Computed values

When an isolated pair of neutral Hf and Pb atoms (lowest electronic state found, head-on collision, by centre-of-mass energy) is calculated with scalar-relativistic PBE0 (remark: not checked against measurements), the distance of closest approach (at 300 eV) is 1.025 Å, the distance of closest approach (at 1000 eV) is 0.779 Å and the distance of closest approach (at 3000 eV) is 0.588 Å.

We ran scalar-relativistic MP2 on the Ti + La system (two neutral atoms in free space) (b = 0 trajectory on the lowest electronic state found, as a function of relative translational energy) (remark: not checked against measurements; less sure, as one determinant describes the pair poorly) and found that its distance of closest approach (at 1 eV) is 1.852 Å.

We ran scalar-relativistic PBE0 on the Ne + Re system (two neutral atoms in free space) (b = 0 trajectory on the lowest electronic state found, as a function of relative translational energy) (remark: not checked against measurements; lacks spin-orbit coupling, which matters here) and found that its distance of closest approach (at 1 eV) is 2.183 Å, its distance of closest approach (at 3 eV) is 1.832 Å, its distance of closest approach (at 10 eV) is 1.496 Å, its distance of closest approach (at 30 eV) is 1.230 Å and its distance of closest approach (at 100 eV) is 0.949 Å.

We ran scalar-relativistic ωB97M-V on the F + Fe system (two neutral atoms in free space) (b = 0 trajectory on the lowest electronic state found, as a function of relative translational energy) (remark: not checked against measurements) and found that its distance of closest approach (at 1000 eV) is 0.3918 Å and its distance of closest approach (at 3000 eV) is 0.2455 Å.

When an isolated pair of neutral Cl and Ar atoms (lowest electronic state found, head-on collision, by centre-of-mass energy) is calculated with scalar-relativistic PBE0 (remark: not checked against measurements), the distance of closest approach (at 1000 eV) is 0.4472 Å and the distance of closest approach (at 3000 eV) is 0.2864 Å.

When the N + Mo system (two neutral atoms in free space) (b = 0 trajectory on the lowest electronic state found, as a function of relative translational energy) is calculated with scalar-relativistic ωB97M-V (remark: not checked against measurements), the distance of closest approach (at 1 eV) is 1.269 Å, the distance of closest approach (at 3 eV) is 1.232 Å, the distance of closest approach (at 10 eV) is 1.142 Å, the distance of closest approach (at 30 eV) is 1.005 Å, the distance of closest approach (at 100 eV) is 0.816 Å and the distance of closest approach (at 300 eV) is 0.627 Å.

We ran scalar-relativistic Hartree-Fock on the K + Zn system (two neutral atoms in free space) (b = 0 trajectory on the lowest electronic state found, as a function of relative translational energy) (remark: not checked against measurements) and found that its distance of closest approach (at 1000 eV) is 0.514 Å and its distance of closest approach (at 3000 eV) is 0.3427 Å.

When an isolated pair of neutral Li and Ne atoms (lowest electronic state found, head-on collision, by centre-of-mass energy) is calculated with scalar-relativistic ωB97M-V (remark: not checked against measurements), the distance of closest approach (at 1 eV) is 1.469 Å, the distance of closest approach (at 3 eV) is 1.230 Å, the distance of closest approach (at 10 eV) is 0.990 Å, the distance of closest approach (at 30 eV) is 0.775 Å, the distance of closest approach (at 100 eV) is 0.524 Å and the distance of closest approach (at 300 eV) is 0.3118 Å.

We ran scalar-relativistic Hartree-Fock on the B + Cl system (two neutral atoms in free space) (b = 0 trajectory on the lowest electronic state found, as a function of relative translational energy) (remark: not checked against measurements) and found that its distance of closest approach (at 1000 eV) is 0.290 Å and its distance of closest approach (at 3000 eV) is 0.1619 Å.

We ran scalar-relativistic CCSD(T) on the H + Ru system (two neutral atoms in free space) (b = 0 trajectory on the lowest electronic state found, as a function of relative translational energy) (remark: not checked against measurements) and found that its distance of closest approach (at 1000 eV) is 0.1886 Å and its distance of closest approach (at 3000 eV) is 0.101 Å.

We ran scalar-relativistic r2SCAN on the Mg + Y system (two neutral atoms in free space) (b = 0 trajectory on the lowest electronic state found, as a function of relative translational energy) (remark: not checked against measurements) and found that its distance of closest approach (at 1000 eV) is 0.4954 Å and its distance of closest approach (at 3000 eV) is 0.323 Å.

When the Ga + Xe system (two neutral atoms in free space) (b = 0 trajectory on the lowest electronic state found, as a function of relative translational energy) is calculated with scalar-relativistic MP2 (remark: not checked against measurements), the distance of closest approach (at 1 eV) is 2.488 Å, the distance of closest approach (at 3 eV) is 2.162 Å, the distance of closest approach (at 10 eV) is 1.798 Å, the distance of closest approach (at 30 eV) is 1.479 Å, the distance of closest approach (at 100 eV) is 1.153 Å and the distance of closest approach (at 300 eV) is 0.900 Å.

When the Li + Co system (two neutral atoms in free space) (b = 0 trajectory on the lowest electronic state found, as a function of relative translational energy) is calculated with scalar-relativistic Hartree-Fock (remark: not checked against measurements), the distance of closest approach (at 3 eV) is 1.688 Å, the distance of closest approach (at 10 eV) is 1.150 Å, the distance of closest approach (at 30 eV) is 0.863 Å, the distance of closest approach (at 100 eV) is 0.616 Å, the distance of closest approach (at 300 eV) is 0.4179 Å and the distance of closest approach (at 1000 eV) is 0.2604 Å.

When the Cu + Re system (two neutral atoms in free space) (b = 0 trajectory on the lowest electronic state found, as a function of relative translational energy) is calculated with scalar-relativistic ωB97M-V (remark: not checked against measurements; lacks spin-orbit coupling, which matters here), the distance of closest approach (at 1 eV) is 1.951 Å, the distance of closest approach (at 3 eV) is 1.811 Å, the distance of closest approach (at 10 eV) is 1.588 Å, the distance of closest approach (at 30 eV) is 1.344 Å and the distance of closest approach (at 100 eV) is 1.083 Å.

We ran scalar-relativistic Hartree-Fock on the Cl + Sn system (two neutral atoms in free space) (b = 0 trajectory on the lowest electronic state found, as a function of relative translational energy) (remark: not checked against measurements) and found that its distance of closest approach (at 1000 eV) is 0.584 Å and its distance of closest approach (at 3000 eV) is 0.3933 Å.

We ran scalar-relativistic ωB97M-V on an isolated pair of neutral Sn and Pb atoms (lowest electronic state found, head-on collision, by centre-of-mass energy) (remark: not checked against measurements) and found that its distance of closest approach (at 300 eV) is 1.039 Å, its distance of closest approach (at 1000 eV) is 0.778 Å and its distance of closest approach (at 3000 eV) is 0.571 Å.

We ran scalar-relativistic Hartree-Fock on the Be + Ca system (two neutral atoms in free space) (b = 0 trajectory on the lowest electronic state found, as a function of relative translational energy) (remark: not checked against measurements) and found that its distance of closest approach (at 1000 eV) is 0.2802 Å and its distance of closest approach (at 3000 eV) is 0.1561 Å.

When an isolated pair of neutral Tc and Pt atoms (lowest electronic state found, head-on collision, by centre-of-mass energy) is calculated with scalar-relativistic ωB97M-V (remark: not checked against measurements; lacks spin-orbit coupling, which matters here), the distance of closest approach (at 1 eV) is 1.846 Å, the distance of closest approach (at 3 eV) is 1.773 Å, the distance of closest approach (at 10 eV) is 1.611 Å, the distance of closest approach (at 30 eV) is 1.416 Å and the distance of closest approach (at 100 eV) is 1.182 Å.

We ran scalar-relativistic MP2 on the Y + Hg system (two neutral atoms in free space) (b = 0 trajectory on the lowest electronic state found, as a function of relative translational energy) (remark: not checked against measurements) and found that its distance of closest approach (at 10 eV) is 1.841 Å, its distance of closest approach (at 30 eV) is 1.538 Å and its distance of closest approach (at 100 eV) is 1.229 Å.

When the Rb + Sr system (two neutral atoms in free space) (b = 0 trajectory on the lowest electronic state found, as a function of relative translational energy) is calculated with scalar-relativistic Hartree-Fock (remark: not checked against measurements), the distance of closest approach (at 1000 eV) is 0.634 Å and the distance of closest approach (at 3000 eV) is 0.4518 Å.

We ran scalar-relativistic CCSD(T) on an isolated pair of neutral Ni and Lu atoms (lowest electronic state found, head-on collision, by centre-of-mass energy) (remark: not checked against measurements; less sure, as one determinant describes the pair poorly) and found that its distance of closest approach (at 30 eV) is 1.272 Å and its distance of closest approach (at 100 eV) is 1.046 Å.

We ran scalar-relativistic LDA on the I + Au system (two neutral atoms in free space) (b = 0 trajectory on the lowest electronic state found, as a function of relative translational energy) (remark: not checked against measurements) and found that its distance of closest approach (at 1 eV) is 1.931 Å, its distance of closest approach (at 3 eV) is 1.866 Å, its distance of closest approach (at 10 eV) is 1.720 Å, its distance of closest approach (at 30 eV) is 1.524 Å, its distance of closest approach (at 100 eV) is 1.268 Å and its distance of closest approach (at 300 eV) is 1.029 Å.

We ran scalar-relativistic MP2 on the K + V system (two neutral atoms in free space) (b = 0 trajectory on the lowest electronic state found, as a function of relative translational energy) (remark: not checked against measurements) and found that its distance of closest approach (at 10 eV) is 1.521 Å, its distance of closest approach (at 30 eV) is 1.237 Å, its distance of closest approach (at 100 eV) is 0.937 Å, its distance of closest approach (at 300 eV) is 0.709 Å, its distance of closest approach (at 1000 eV) is 0.481 Å and its distance of closest approach (at 3000 eV) is 0.3196 Å.

When the He + Si system (two neutral atoms in free space) (b = 0 trajectory on the lowest electronic state found, as a function of relative translational energy) is calculated with scalar-relativistic ωB97M-V (remark: not checked against measurements), the distance of closest approach (at 1000 eV) is 0.1648 Å and the distance of closest approach (at 3000 eV) is 0.0822 Å.